{"formula": "rhombohedral CoFeTi2Sb2", "sg": "R3m", "case": "neutral antimony antisite on the cobalt site, 24-atom cell, chemical potentials of the pure elements", "xc": "GAM", "remark": "doubtful: it includes the strain energy of another functional's geometry", "formation energy [eV]": 2.51}
{"formula": "Sn2AsTe", "sg": "P-3m1", "case": "Se substituting for Te (site 2 of 2), 1 in 9", "xc": "PBEsol", "density of states within about 0.4 eV of the Fermi level [states/eV per atom]": 0.448}